Simulation summary

At the GGA-PBE level, tetragonal BiCs₆Sb (No. 123) shows a density of 4.463 g/cm³, a mean distance to the nearest neighbour of 4.076 Å, a mean distance from Sb to its 8 nearest neighbours of 4.068 Å and a mean distance from Bi to its 8 nearest neighbours of 4.102 Å.
According to HSE06@PBE, a sheet of In4Se3S (Pmn21) (2 layers) (remark: doubtful) has an electron affinity of 4.46 eV.
At the HSE03 level, trigonal SnPb₂S₂Te (11-20) (No. 156) (4.3 Å thick) shows an ionization potential of 4.94 eV.
According to GGA-PBEsol, tetragonal MnMgN₂ (No. 122) (remark: doubtful) has a formation energy of -0.58 eV per atom.